Simulation summary

Task: estimate the r2SCAN+rVV10 result for In7CsS9 (space group Pmmn, No. 59).
Answer: principal EFG component Vzz at the Cs site 9.21 ×10²¹ V/m², η of the EFG at Cs 0.43, absolute value of the nuclear quadrupole coupling constant of cesium 0.764 MHz and Cs NQR frequency ν_NQR (highest line) 0.161 MHz

Q: What does r2SCAN+rVV10 give for Tl3PbCe3Se8 (space group R-3m)?
A: The Fermi-level DOS including spin-orbit effects is 0.79 per eV per atom.

Task: estimate the r2SCAN meta-GGA result for GaMg16Ba2 (space group R3m, No. 160).
Answer: Drude plasma energy ħΩ_p 2.83 eV, Fermi velocity vF (rms) 4.34 ×10⁵ m/s, ρλ 29.1 ×10⁻¹⁶ Ω m², lowest Drude plasma frequency 2.74 eV, ωp,max 3.01 eV and product of resistivity and electron mean free path along the most favourable axis 26.1 ×10⁻¹⁶ Ω m²

Q: What does r2SCAN meta-GGA give for alpha-Co2Si?
A: The Drude plasma energy ħΩ_p is 2.98 eV, the Fermi velocity vF (rms) is 2.78 ×10⁵ m/s, the ρλ is 17.2 ×10⁻¹⁶ Ω m², the lowest Drude plasma frequency is 2.56 eV, the ωp,max is 3.58 eV and the product of resistivity and electron mean free path along the most favourable axis is 11.9 ×10⁻¹⁶ Ω m².

Task: estimate the r2SCAN+rVV10 shifted to the HSE06 gap result for NbOF3 (space group P4_2/mnm, No. 136).
Answer: refractive index perpendicular to the c axis at 589 nm 1.72 and real part of the refractive index for E ∥ c at 589 nm 2.21

Q: What does r2SCAN meta-GGA give for In5CuPtLa (space group Imm2, No. 44)?
A: The DOS(EF) is 0.33 per eV per atom.

Task: estimate the r2SCAN meta-GGA result for BiSc6P2S3 (space group C2/m, No. 12).
Answer: Drude plasma energy ħΩ_p 3.27 eV, Fermi velocity vF (rms) 4.57 ×10⁵ m/s, ρλ 22.2 ×10⁻¹⁶ Ω m², lowest Drude plasma frequency 2.32 eV, ωp,max 3.92 eV and product of resistivity and electron mean free path along the most favourable axis 16.2 ×10⁻¹⁶ Ω m²

Q: What does r2SCAN+U+rVV10 give for Cs3TlMn2Br9 (space group P-3m1)?
A: The nearest-neighbour bond length d(Mn–Br) is 2.64 angstrom, the nearest-neighbour bond length d(Tl–Br) is 2.92 angstrom and the nearest-neighbour bond length d(Cs–Br) is 3.86 angstrom.